Relaxed structures from a DFT study of C on N's site at the threading edge (a-type) dislocation in AlN (P63mc)

They can include metastable forms and reference structures, such as a clean host or a free molecule. Learned potentials proposed many of the starting structures, and made any amorphous part.

The defect in the perfect supercell (Al336CN335, charge +1, net moment 2 μB), relaxed in r2SCAN:
672
Lattice="17.088 -18.8346 0 20.1949 18.8346 0 0 0 9.9566" pbc="T T T"
Al 16.985 -16.961 0.032
Al 1.518 -1.042 0.01
Al 3.198 1.909 0.018
N 17.09 -17.038 1.9
N 15.537 -14.348 1.89
N 18.644 -14.341 1.89
N 21.754 -14.339 1.889
N 10.875 -11.66 1.884
N 13.981 -11.658 1.886
N 17.088 -11.655 1.887
N 20.197 -11.653 1.886
N 23.306 -11.652 1.885
N 9.321 -8.969 1.884
N 12.427 -8.967 1.884
N 15.533 -8.966 1.884
N 18.641 -8.965 1.884
N 21.75 -8.964 1.884
N 24.858 -8.964 1.883
N 7.766 -6.278 1.884
N 10.872 -6.277 1.883
N 13.979 -6.276 1.883
N 17.087 -6.276 1.883
N 20.195 -6.275 1.883
N 23.303 -6.275 1.882
N 26.41 -6.276 1.882
N 29.516 -6.278 1.883
N 6.21 -3.588 1.886
N 9.318 -3.586 1.884
N 12.425 -3.586 1.883
N 15.533 -3.586 1.882
N 18.64 -3.586 1.882
N 21.748 -3.586 1.882
N 24.856 -3.586 1.882
N 27.963 -3.586 1.883
N 31.07 -3.588 1.884
N 1.548 -0.915 1.903
N 4.655 -0.895 1.888
N 7.763 -0.895 1.886
N 10.871 -0.896 1.884
N 13.979 -0.897 1.882
N 17.087 -0.897 1.882
N 20.195 -0.896 1.881
N 23.302 -0.896 1.882
N 26.41 -0.896 1.882
N 29.517 -0.897 1.884
N 32.623 -0.898 1.887
N 35.729 -0.902 1.889
N 3.113 1.809 1.904
N 6.214 1.798 1.887
N 9.32 1.796 1.885
N 12.426 1.794 1.883
N 15.533 1.793 1.882
N 18.641 1.793 1.881
N 21.749 1.793 1.881
N 24.857 1.793 1.882
N 27.964 1.793 1.883
N 31.072 1.794 1.885
N 34.18 1.793 1.889
N 7.769 4.489 1.885
N 10.874 4.486 1.883
N 13.981 4.483 1.882
N 17.088 4.482 1.882
N 20.195 4.482 1.882
N 23.303 4.482 1.882
N 26.411 4.483 1.883
N 29.518 4.484 1.884
N 32.626 4.484 1.887
N 9.323 7.178 1.884
N 12.428 7.175 1.883
N 15.534 7.172 1.882
N 18.641 7.171 1.882
N 21.749 7.171 1.882
N 24.856 7.172 1.883
N 27.964 7.174 1.883
N 10.876 9.867 1.883
N 13.981 9.864 1.883
N 17.087 9.86 1.883
N 20.195 9.859 1.883
N 23.302 9.861 1.883
N 26.409 9.863 1.883
N 18.639 12.547 1.885
N 21.747 12.548 1.885
N 15.534 12.553 1.884
N 24.855 12.552 1.885
N 17.087 15.243 1.886
N 20.191 15.234 1.889
N 23.3 15.238 1.887
Al 13.978 -15.243 2.48
Al 17.092 -15.221 2.488
Al 20.201 -15.216 2.489
Al 12.426 -12.553 2.475
Al 15.533 -12.544 2.479
Al 18.644 -12.537 2.478
Al 21.755 -12.539 2.478
Al 10.873 -9.864 2.473
Al 13.98 -9.859 2.474
Al 17.087 -9.855 2.475
Al 20.197 -9.854 2.474
Al 23.306 -9.855 2.474
Al 26.411 -9.861 2.473
Al 9.321 -7.176 2.473
Al 12.427 -7.172 2.473
Al 15.534 -7.169 2.473
Al 18.641 -7.168 2.473
Al 21.749 -7.168 2.472
Al 24.857 -7.17 2.472
Al 27.962 -7.174 2.472
Al 4.665 -4.495 2.477
Al 7.769 -4.487 2.474
Al 10.874 -4.484 2.473
Al 13.98 -4.482 2.472
Al 17.087 -4.48 2.472
Al 20.195 -4.48 2.471
Al 23.302 -4.48 2.471
Al 26.408 -4.482 2.472
Al 29.513 -4.486 2.473
Al 3.119 -1.812 2.481
Al 6.218 -1.798 2.476
Al 9.322 -1.794 2.474
Al 12.428 -1.793 2.472
Al 15.534 -1.792 2.471
Al 18.641 -1.792 2.471
Al 21.748 -1.792 2.471
Al 24.855 -1.792 2.471
Al 27.96 -1.794 2.473
Al 31.064 -1.797 2.474
Al 34.166 -1.804 2.477
Al 1.562 0.888 2.473
Al 4.677 0.893 2.481
Al 7.774 0.897 2.477
Al 10.877 0.897 2.473
Al 13.982 0.897 2.472
Al 17.088 0.897 2.471
Al 20.195 0.897 2.471
Al 23.302 0.897 2.471
Al 26.408 0.897 2.472
Al 29.513 0.896 2.474
Al 32.616 0.894 2.478
Al 35.714 0.882 2.486
Al 6.222 3.596 2.478
Al 9.325 3.591 2.474
Al 12.43 3.588 2.472
Al 15.535 3.586 2.471
Al 18.641 3.585 2.471
Al 21.748 3.585 2.471
Al 24.855 3.586 2.472
Al 27.961 3.587 2.473
Al 31.067 3.588 2.475
Al 7.773 6.285 2.474
Al 10.877 6.28 2.473
Al 13.981 6.276 2.472
Al 17.088 6.274 2.471
Al 20.195 6.274 2.471
Al 23.302 6.274 2.472
Al 26.409 6.276 2.472
Al 29.515 6.278 2.473
Al 12.428 8.968 2.472
Al 15.533 8.964 2.472
Al 18.64 8.962 2.472
Al 21.748 8.962 2.473
Al 24.856 8.963 2.473
Al 27.963 8.966 2.473
Al 17.083 11.65 2.474
Al 20.193 11.648 2.474
Al 23.303 11.65 2.474
Al 13.979 11.656 2.472
Al 26.411 11.654 2.474
Al 15.529 14.344 2.474
Al 18.633 14.334 2.477
Al 21.747 14.335 2.478
Al 20.176 17.017 2.486
N 13.985 -15.248 4.379
N 17.091 -15.245 4.383
N 20.197 -15.238 4.383
N 12.43 -12.557 4.375
N 15.536 -12.554 4.377
N 18.643 -12.551 4.378
N 21.75 -12.549 4.376
N 10.875 -9.866 4.373
N 13.981 -9.864 4.374
N 17.088 -9.862 4.374
N 20.195 -9.86 4.374
N 23.303 -9.86 4.373
N 26.409 -9.864 4.372
N 9.32 -7.175 4.373
N 12.427 -7.174 4.373
N 15.534 -7.172 4.373
N 18.641 -7.171 4.372
N 21.748 -7.171 4.372
N 24.856 -7.171 4.372
N 27.962 -7.174 4.372
N 4.661 -4.489 4.375
N 7.766 -4.484 4.374
N 10.872 -4.484 4.373
N 13.979 -4.483 4.372
N 17.087 -4.482 4.371
N 20.194 -4.481 4.371
N 23.302 -4.482 4.371
N 26.409 -4.482 4.371
N 29.515 -4.485 4.372
N 3.11 -1.801 4.378
N 6.211 -1.794 4.376
N 9.318 -1.793 4.374
N 12.425 -1.793 4.372
N 15.533 -1.793 4.371
N 18.641 -1.792 4.371
N 21.748 -1.792 4.371
N 24.856 -1.792 4.371
N 27.963 -1.793 4.372
N 31.07 -1.795 4.374
N 34.176 -1.797 4.377
N 1.557 0.893 4.387
N 4.663 0.897 4.379
N 7.766 0.898 4.376
N 10.873 0.897 4.373
N 13.98 0.897 4.371
N 17.087 0.897 4.371
N 20.195 0.897 4.37
N 23.303 0.897 4.371
N 26.41 0.897 4.372
N 29.518 0.897 4.373
N 32.626 0.896 4.377
N 35.732 0.894 4.382
N 6.215 3.59 4.377
N 9.32 3.589 4.374
N 12.427 3.587 4.372
N 15.534 3.587 4.371
N 18.641 3.586 4.371
N 21.749 3.586 4.371
N 24.857 3.587 4.371
N 27.965 3.587 4.373
N 31.072 3.587 4.375
N 7.768 6.281 4.374
N 10.874 6.279 4.372
N 13.98 6.277 4.371
N 17.087 6.276 4.371
N 20.195 6.276 4.371
N 23.303 6.276 4.371
N 26.411 6.277 4.372
N 29.518 6.277 4.373
N 12.427 8.968 4.372
N 15.533 8.966 4.372
N 18.641 8.965 4.372
N 21.749 8.965 4.372
N 24.857 8.966 4.372
N 27.964 8.967 4.373
N 13.98 11.658 4.372
N 17.085 11.655 4.373
N 20.194 11.654 4.373
N 23.302 11.655 4.373
N 26.41 11.657 4.373
N 15.533 14.348 4.374
N 18.638 14.343 4.376
N 21.748 14.344 4.376
N 20.189 17.031 4.381
Al 1.552 -0.92 4.944
Al 3.122 1.805 4.945
Al 17.081 -17.036 4.95
Al 15.529 -14.341 4.969
Al 18.644 -14.335 4.971
Al 21.76 -14.336 4.967
Al 10.873 -11.658 4.963
Al 13.978 -11.653 4.964
Al 17.087 -11.649 4.965
Al 20.198 -11.648 4.965
Al 23.308 -11.649 4.963
Al 9.32 -8.969 4.962
Al 12.426 -8.966 4.962
Al 15.533 -8.962 4.963
Al 18.642 -8.96 4.963
Al 21.751 -8.96 4.962
Al 24.858 -8.963 4.962
Al 7.768 -6.281 4.962
Al 10.874 -6.277 4.962
Al 13.98 -6.275 4.962
Al 17.087 -6.273 4.962
Al 20.195 -6.272 4.961
Al 23.303 -6.273 4.961
Al 26.409 -6.275 4.961
Al 29.515 -6.279 4.961
Al 6.216 -3.592 4.964
Al 9.321 -3.588 4.963
Al 12.427 -3.586 4.962
Al 15.534 -3.585 4.961
Al 18.641 -3.584 4.96
Al 21.748 -3.584 4.96
Al 24.855 -3.585 4.961
Al 27.961 -3.587 4.961
Al 31.066 -3.591 4.963
Al 4.665 -0.901 4.968
Al 7.77 -0.897 4.964
Al 10.875 -0.896 4.962
Al 13.981 -0.896 4.961
Al 17.088 -0.896 4.96
Al 20.195 -0.896 4.96
Al 23.301 -0.896 4.96
Al 26.408 -0.896 4.961
Al 29.513 -0.898 4.963
Al 32.618 -0.901 4.965
Al 35.722 -0.906 4.97
Al 6.224 1.8 4.967
Al 9.325 1.796 4.963
Al 12.429 1.794 4.961
Al 15.535 1.793 4.96
Al 18.642 1.793 4.96
Al 21.748 1.793 4.96
Al 24.855 1.793 4.961
Al 27.961 1.793 4.962
Al 31.066 1.794 4.964
Al 34.169 1.796 4.968
Al 7.774 4.491 4.964
Al 10.878 4.487 4.962
Al 13.982 4.484 4.961
Al 17.088 4.482 4.96
Al 20.195 4.481 4.96
Al 23.302 4.482 4.96
Al 26.408 4.483 4.961
Al 29.514 4.485 4.963
Al 32.619 4.487 4.965
Al 9.325 7.179 4.962
Al 12.429 7.175 4.961
Al 15.534 7.172 4.961
Al 18.641 7.17 4.961
Al 21.748 7.17 4.961
Al 24.856 7.171 4.961
Al 27.962 7.173 4.962
Al 10.876 9.867 4.961
Al 13.981 9.863 4.961
Al 17.086 9.858 4.961
Al 20.194 9.857 4.962
Al 23.302 9.858 4.962
Al 26.409 9.861 4.962
Al 18.638 12.544 4.963
Al 21.748 12.543 4.964
Al 24.857 12.547 4.963
Al 15.532 12.551 4.962
Al 17.083 15.238 4.965
Al 20.19 15.227 4.966
Al 23.303 15.231 4.966
N 17.088 -17.038 6.874
N 15.537 -14.348 6.868
N 18.643 -14.344 6.871
N 21.754 -14.34 6.864
N 10.875 -11.659 6.863
N 13.981 -11.657 6.864
N 17.088 -11.655 6.865
N 20.196 -11.653 6.865
N 23.306 -11.652 6.862
N 9.32 -8.969 6.862
N 12.427 -8.967 6.862
N 15.534 -8.966 6.863
N 18.641 -8.965 6.863
N 21.75 -8.964 6.862
N 24.858 -8.964 6.861
N 7.766 -6.278 6.862
N 10.872 -6.277 6.862
N 13.979 -6.276 6.861
N 17.087 -6.276 6.861
N 20.195 -6.275 6.861
N 23.303 -6.275 6.861
N 26.41 -6.276 6.861
N 29.516 -6.278 6.861
N 6.21 -3.587 6.865
N 9.318 -3.586 6.862
N 12.425 -3.586 6.861
N 15.533 -3.586 6.861
N 18.64 -3.586 6.86
N 21.748 -3.586 6.86
N 24.856 -3.586 6.86
N 27.963 -3.586 6.861
N 31.07 -3.588 6.862
N 1.55 -0.917 6.858
N 4.654 -0.894 6.87
N 7.763 -0.895 6.865
N 10.871 -0.896 6.862
N 13.979 -0.897 6.861
N 17.087 -0.897 6.86
N 20.195 -0.896 6.86
N 23.302 -0.896 6.86
N 26.41 -0.896 6.861
N 29.517 -0.897 6.862
N 32.624 -0.898 6.865
N 35.73 -0.9 6.87
N 3.116 1.806 6.863
N 6.213 1.798 6.867
N 9.32 1.796 6.863
N 12.426 1.794 6.861
N 15.533 1.793 6.86
N 18.641 1.793 6.86
N 21.749 1.793 6.86
N 24.857 1.793 6.86
N 27.964 1.793 6.862
N 31.072 1.794 6.864
N 34.18 1.793 6.869
N 7.769 4.489 6.864
N 10.875 4.486 6.862
N 13.981 4.483 6.86
N 17.088 4.482 6.86
N 20.195 4.482 6.86
N 23.303 4.482 6.86
N 26.41 4.483 6.861
N 29.518 4.484 6.863
N 32.625 4.484 6.865
N 9.323 7.178 6.862
N 12.428 7.175 6.861
N 15.534 7.172 6.86
N 18.641 7.171 6.86
N 21.749 7.171 6.861
N 24.856 7.172 6.861
N 27.963 7.174 6.862
N 10.876 9.867 6.861
N 13.981 9.864 6.861
N 17.087 9.86 6.861
N 20.195 9.859 6.861
N 23.302 9.86 6.862
N 26.409 9.863 6.862
N 18.64 12.547 6.862
N 21.747 12.548 6.863
N 15.534 12.554 6.862
N 24.855 12.551 6.863
N 17.088 15.244 6.865
N 20.192 15.234 6.863
N 23.3 15.239 6.865
Al 1.563 0.886 7.3
Al 17.087 -4.48 7.45
Al 20.195 -4.48 7.45
Al 23.302 -4.48 7.45
Al 26.408 -4.482 7.45
Al 15.534 -1.792 7.45
Al 18.641 -1.792 7.449
Al 21.748 -1.792 7.449
Al 24.855 -1.792 7.45
Al 13.982 0.897 7.45
Al 17.088 0.897 7.449
Al 20.195 0.897 7.449
Al 23.302 0.897 7.449
Al 15.535 3.586 7.449
Al 18.641 3.585 7.449
Al 21.748 3.585 7.449
Al 24.855 3.586 7.45
Al 13.981 6.276 7.45
Al 17.088 6.274 7.45
Al 20.195 6.274 7.45
Al 23.302 6.274 7.45
Al 15.533 8.964 7.45
Al 13.978 -15.243 7.455
Al 17.089 -15.228 7.454
Al 20.204 -15.22 7.454
Al 12.426 -12.553 7.453
Al 15.533 -12.545 7.452
Al 18.643 -12.539 7.455
Al 21.756 -12.539 7.452
Al 10.873 -9.864 7.451
Al 13.98 -9.859 7.452
Al 17.087 -9.855 7.452
Al 20.197 -9.854 7.452
Al 23.306 -9.855 7.451
Al 26.411 -9.861 7.451
Al 9.321 -7.175 7.451
Al 12.427 -7.172 7.451
Al 15.534 -7.169 7.451
Al 18.641 -7.168 7.451
Al 21.749 -7.168 7.451
Al 24.857 -7.169 7.45
Al 27.962 -7.174 7.45
Al 4.664 -4.495 7.452
Al 7.768 -4.487 7.452
Al 10.874 -4.484 7.451
Al 13.98 -4.481 7.45
Al 29.513 -4.486 7.451
Al 3.114 -1.812 7.452
Al 6.217 -1.797 7.455
Al 9.322 -1.794 7.452
Al 12.428 -1.793 7.451
Al 27.96 -1.794 7.451
Al 31.064 -1.797 7.452
Al 34.167 -1.803 7.455
Al 4.673 0.897 7.452
Al 7.773 0.898 7.452
Al 10.877 0.897 7.451
Al 26.408 0.897 7.45
Al 29.513 0.896 7.451
Al 32.617 0.894 7.452
Al 35.72 0.888 7.454
Al 6.222 3.597 7.454
Al 9.325 3.591 7.452
Al 12.43 3.588 7.45
Al 27.961 3.587 7.451
Al 31.067 3.588 7.453
Al 7.772 6.286 7.452
Al 10.877 6.28 7.451
Al 26.409 6.276 7.451
Al 29.515 6.278 7.452
Al 12.428 8.968 7.45
Al 18.64 8.962 7.45
Al 21.748 8.961 7.451
Al 24.856 8.963 7.451
Al 27.963 8.966 7.451
Al 17.083 11.65 7.451
Al 20.192 11.648 7.452
Al 23.303 11.65 7.452
Al 13.979 11.656 7.451
Al 26.411 11.654 7.451
Al 15.529 14.344 7.452
Al 18.633 14.334 7.452
Al 21.746 14.334 7.453
Al 20.18 17.015 7.454
N 24.856 -7.17 9.35
N 27.962 -7.174 9.35
N 17.087 -4.481 9.35
N 20.194 -4.481 9.349
N 23.302 -4.481 9.349
N 26.409 -4.482 9.35
N 15.533 -1.792 9.349
N 18.641 -1.792 9.349
N 21.748 -1.792 9.349
N 24.856 -1.792 9.349
N 13.98 0.897 9.35
N 17.087 0.897 9.349
N 20.195 0.897 9.349
N 23.303 0.897 9.349
N 26.41 0.897 9.35
N 15.534 3.586 9.349
N 18.641 3.586 9.349
N 21.749 3.586 9.349
N 24.857 3.587 9.35
N 13.98 6.276 9.35
N 17.087 6.275 9.349
N 20.195 6.275 9.349
N 23.303 6.276 9.35
N 12.427 8.968 9.35
N 15.532 8.964 9.35
N 13.985 -15.247 9.357
N 17.086 -15.222 9.357
N 20.218 -15.186 9.353
N 12.43 -12.556 9.353
N 15.534 -12.545 9.353
N 18.641 -12.541 9.355
N 21.757 -12.531 9.352
N 10.875 -9.865 9.351
N 13.98 -9.861 9.352
N 17.087 -9.858 9.352
N 20.195 -9.855 9.352
N 23.305 -9.854 9.351
N 26.409 -9.863 9.35
N 9.32 -7.175 9.351
N 12.426 -7.173 9.351
N 15.533 -7.171 9.351
N 18.641 -7.169 9.351
N 21.749 -7.169 9.35
N 4.664 -4.494 9.352
N 7.765 -4.483 9.352
N 10.872 -4.483 9.351
N 13.979 -4.482 9.35
N 29.515 -4.485 9.35
N 3.108 -1.82 9.354
N 6.205 -1.789 9.355
N 9.316 -1.792 9.352
N 12.425 -1.793 9.35
N 27.963 -1.793 9.35
N 31.068 -1.795 9.352
N 34.171 -1.798 9.355
C 1.599 0.853 9.413
N 4.66 0.908 9.356
N 7.766 0.898 9.352
N 10.872 0.897 9.351
N 29.517 0.896 9.351
N 32.623 0.894 9.353
N 35.729 0.894 9.358
N 6.217 3.596 9.356
N 9.321 3.589 9.352
N 12.427 3.587 9.35
N 27.965 3.587 9.351
N 31.072 3.587 9.353
N 7.769 6.284 9.352
N 10.874 6.279 9.351
N 26.411 6.276 9.35
N 29.518 6.277 9.351
N 18.64 8.964 9.35
N 21.749 8.964 9.35
N 24.857 8.965 9.35
N 27.964 8.967 9.351
N 17.082 11.65 9.35
N 13.979 11.657 9.35
N 20.192 11.651 9.352
N 23.303 11.653 9.352
N 26.411 11.656 9.351
N 15.53 14.346 9.352
N 18.627 14.328 9.351
N 21.745 14.336 9.355
N 20.161 16.986 9.351
Al 15.517 -14.322 9.948
Al 18.649 -14.32 9.949
Al 21.776 -14.306 9.947
Al 10.872 -11.657 9.941
Al 13.975 -11.648 9.943
Al 17.087 -11.643 9.944
Al 20.2 -11.641 9.943
Al 23.313 -11.64 9.942
Al 9.32 -8.969 9.94
Al 12.425 -8.964 9.941
Al 15.533 -8.96 9.941
Al 18.642 -8.958 9.941
Al 21.752 -8.958 9.94
Al 24.86 -8.96 9.94
Al 7.768 -6.28 9.941
Al 10.873 -6.277 9.94
Al 13.98 -6.274 9.94
Al 17.087 -6.272 9.94
Al 20.195 -6.272 9.939
Al 23.303 -6.272 9.939
Al 26.41 -6.274 9.939
Al 29.514 -6.279 9.94
Al 6.215 -3.591 9.942
Al 9.321 -3.588 9.941
Al 12.427 -3.586 9.94
Al 15.534 -3.585 9.939
Al 18.641 -3.584 9.939
Al 21.748 -3.584 9.939
Al 24.855 -3.585 9.939
Al 27.961 -3.587 9.94
Al 31.065 -3.591 9.941
Al 4.654 -0.898 9.948
Al 7.768 -0.898 9.943
Al 10.874 -0.897 9.94
Al 13.981 -0.896 9.939
Al 17.087 -0.896 9.939
Al 20.195 -0.896 9.938
Al 23.301 -0.896 9.939
Al 26.407 -0.896 9.939
Al 29.512 -0.898 9.941
Al 32.615 -0.902 9.944
Al 35.72 -0.916 9.948
Al 6.236 1.807 9.947
Al 9.327 1.797 9.942
Al 12.43 1.794 9.94
Al 15.535 1.793 9.939
Al 18.641 1.793 9.938
Al 21.748 1.793 9.938
Al 24.855 1.793 9.939
Al 27.96 1.793 9.94
Al 31.062 1.794 9.943
Al 34.153 1.799 9.948
Al 7.778 4.494 9.943
Al 10.879 4.487 9.94
Al 13.982 4.483 9.939
Al 17.088 4.481 9.939
Al 20.195 4.481 9.938
Al 23.302 4.481 9.939
Al 26.408 4.483 9.94
Al 29.514 4.485 9.941
Al 32.616 4.489 9.944
Al 9.326 7.181 9.94
Al 12.429 7.175 9.939
Al 15.534 7.171 9.939
Al 18.641 7.169 9.939
Al 21.748 7.169 9.939
Al 24.856 7.17 9.939
Al 27.962 7.173 9.94
Al 10.876 9.868 9.939
Al 13.98 9.863 9.939
Al 17.085 9.856 9.94
Al 20.194 9.854 9.94
Al 23.302 9.856 9.94
Al 26.41 9.86 9.94
Al 15.531 12.549 9.94
Al 18.633 12.535 9.942
Al 21.747 12.537 9.942
Al 24.858 12.543 9.942
Al 17.08 15.235 9.942
Al 20.175 15.198 9.946
Al 23.306 15.211 9.946
